Calculated properties

Task: estimate the r2SCAN result for AlPtW$_{4}$Nb$_{2}$ [Pm, No. 6].
Answer: mean interatomic distance between tungsten and its 14 nearest neighbouring atoms 2.932 Å and mean interatomic distance between niobium and its 14 nearest neighbouring atoms 2.939 Å

Q: What does PBEsol give for Mo$_{4}$W$_{2}$NbTa$_{2}$ [C2/m, No. 12]?
A: The mean interatomic distance between tungsten and its 14 nearest neighbouring atoms is 2.936 Å.